Simulation summary

formula	space group	method	result
CsPdUS3	Cmcm	r2SCAN+rVV10	electron DOS mass m$_{de}$ 13 m_0; effective density of states in the conduction band at 300 K 1.2e+21 cm⁻³; separation between the lowest conduction band and the next one of the same spin 0.00 eV; hole eff. mass 2.2 m_0; m$_h$* (DOS) 6.2 m_0; 300 K effective density of valence-band states N$_V$ 3.8e+20 cm⁻³
rhombohedral FeO$_{24}$P$_6$Ta$_3$	R3, #146	r2SCAN+U	electron DOS mass m$_{de}$ 22 m_0; effective density of states in the conduction band at 300 K 2.6e+21 cm⁻³; separation between the lowest conduction band and the next one of the same spin 0.00 eV; E$_{CBM}$(opposite spin) − E$_{CBM}$ 0.86 eV; hole eff. mass 10 m_0; m$_h$* (DOS) 12 m_0
orthorhombic Br$_4$CsPdRb	Pmmm, #47	r2SCAN+rVV10	electron DOS mass m$_{de}$ 1.7 m_0; effective density of states in the conduction band at 300 K 5.6e+19 cm⁻³; energy offset of the second conduction band from the first 3.74 eV; hole eff. mass 6.4 m_0; m$_h$* (DOS) 5.8 m_0; 300 K effective density of valence-band states N$_V$ 3.5e+20 cm⁻³
trigonal FrGaO$_8$S$_2$	P-3, #147	r²SCAN	electron DOS mass m$_{de}$ 0.54 m_0; effective density of states in the conduction band at 300 K 1e+19 cm⁻³; energy offset of the second conduction band from the first 1.68 eV; hole eff. mass 4.8 m_0; m$_h$* (DOS) 7.8 m_0; 300 K effective density of valence-band states N$_V$ 5.5e+20 cm⁻³
trigonal Cl$_6$GeTlV	P312, #149	r2SCAN+U+rVV10	electron DOS mass m$_{de}$ 4.1 m_0; effective density of states in the conduction band at 300 K 2.1e+20 cm⁻³; separation between the lowest conduction band and the next one of the same spin 1.51 eV; E$_{CBM}$(opposite spin) − E$_{CBM}$ 1.45 eV; hole eff. mass 2.6 m_0; m$_h$* (DOS) 3.5 m_0
Rb2Pm2HfTe6	C2/m	r2SCAN+rVV10	electron DOS mass m$_{de}$ 1.1 m_0; effective density of states in the conduction band at 300 K 2.7e+19 cm⁻³; energy offset of the second conduction band from the first 0.12 eV; hole eff. mass 0.49 m_0; m$_h$* (DOS) 0.95 m_0; 300 K effective density of valence-band states N$_V$ 2.3e+19 cm⁻³
orthorhombic La$_3$S$_6$Sc	Pnnm, #58	r²SCAN	electron DOS mass m$_{de}$ 0.56 m_0; effective density of states in the conduction band at 300 K 1e+19 cm⁻³; energy offset of the second conduction band from the first 0.20 eV; hole eff. mass 0.66 m_0; m$_h$* (DOS) 0.74 m_0; 300 K effective density of valence-band states N$_V$ 1.6e+19 cm⁻³
orthorhombic AgGd$_2$RbS$_4$	Cmcm, #63	r2SCAN+rVV10	electron DOS mass m$_{de}$ 1.8 m_0; effective density of states in the conduction band at 300 K 5.9e+19 cm⁻³; separation between the lowest conduction band and the next one of the same spin 0.00 eV; hole eff. mass 0.93 m_0; m$_h$* (DOS) 1.3 m_0; 300 K effective density of valence-band states N$_V$ 3.7e+19 cm⁻³
cubic AgBr$_6$FeRb$_2$	Fm-3m, #225	r2SCAN+U+rVV10	electron DOS mass m$_{de}$ 1.5 m_0; effective density of states in the conduction band at 300 K 4.8e+19 cm⁻³; separation between the lowest conduction band and the next one of the same spin 0.20 eV; hole eff. mass 0.56 m_0; m$_h$* (DOS) 1.3 m_0; 300 K effective density of valence-band states N$_V$ 3.7e+19 cm⁻³
monoclinic CaMn$_4$O$_8$	C2/m, #12	r2SCAN+U	electron DOS mass m$_{de}$ 1.5 m_0; effective density of states in the conduction band at 300 K 4.7e+19 cm⁻³; separation between the lowest conduction band and the next one of the same spin 0.05 eV; E$_{CBM}$(opposite spin) − E$_{CBM}$ 0.62 eV; hole eff. mass 1.9 m_0; m$_h$* (DOS) 1.6 m_0
tetragonal BaCl$_4$Mn	I4$_1$/amd, #141	r2SCAN+U+rVV10	electron DOS mass m$_{de}$ 1.7 m_0; effective density of states in the conduction band at 300 K 5.8e+19 cm⁻³; separation between the lowest conduction band and the next one of the same spin 0.04 eV; hole eff. mass 4.4 m_0; m$_h$* (DOS) 12 m_0; 300 K effective density of valence-band states N$_V$ 1e+21 cm⁻³
orthorhombic F$_3$Na$_2$O$_4$SSb	Cmce, #64	r²SCAN	electron DOS mass m$_{de}$ 4.3 m_0; effective density of states in the conduction band at 300 K 2.2e+20 cm⁻³; energy offset of the second conduction band from the first 0.00 eV; hole eff. mass 9.2 m_0; m$_h$* (DOS) 7.1 m_0; 300 K effective density of valence-band states N$_V$ 4.8e+20 cm⁻³
RbPb2CeBr8	P2/m	r2SCAN+U	electron DOS mass m$_{de}$ 10 m_0; effective density of states in the conduction band at 300 K 8e+20 cm⁻³; separation between the lowest conduction band and the next one of the same spin 0.00 eV; E$_{CBM}$(opposite spin) − E$_{CBM}$ 0.55 eV; m$_h$* (DOS) 19 m_0; 300 K effective density of valence-band states N$_V$ 2.1e+21 cm⁻³
orthorhombic CuLuSrTe$_3$	Cmcm, #63	r2SCAN+rVV10	electron DOS mass m$_{de}$ 0.59 m_0; effective density of states in the conduction band at 300 K 1.1e+19 cm⁻³; energy offset of the second conduction band from the first 0.35 eV; hole eff. mass 0.51 m_0; m$_h$* (DOS) 0.64 m_0; 300 K effective density of valence-band states N$_V$ 1.3e+19 cm⁻³
orthorhombic AlCsSe$_3$Sr	Cmcm, #63	r2SCAN+rVV10	electron DOS mass m$_{de}$ 0.43 m_0; effective density of states in the conduction band at 300 K 7.2e+18 cm⁻³; energy offset of the second conduction band from the first 0.29 eV; hole eff. mass 1.1 m_0; m$_h$* (DOS) 2.4 m_0; 300 K effective density of valence-band states N$_V$ 9.4e+19 cm⁻³
NaVOF4·H2O	Pna21	r²SCAN	electron DOS mass m$_{de}$ 40 m_0; effective density of states in the conduction band at 300 K 6.4e+21 cm⁻³; energy offset of the second conduction band from the first 0.00 eV; hole eff. mass 16 m_0; m$_h$* (DOS) 25 m_0; 300 K effective density of valence-band states N$_V$ 3.1e+21 cm⁻³